Q: What does DFT-HSE06 give for Sn substituting for Ga together with added H near the amorphous SiO2/amorphous InGaZnO4 interface (structural model 2) (6.3 Å into the amorphous InGaZnO4 from interface 1) (remark: one site in one model)?
A: The total spin moment in charge state +2 is 0.00 μ_B.

Task: estimate the DFT-HSE06 result for an O vacancy with added H near the interface of SiO2 on 4H-SiC(11-20) (0.6 Å into the amorphous SiO2 from interface 1) (remark: one site in one model; the passivant doesn't stay bonded at the defect).
Answer: total spin moment in charge state +1 0.00 μ_B, length of the shortest bond formed by the H atom, with O, charge state +1 1.003 Å and IAO charge of the H atom, charge state +1 0.40 e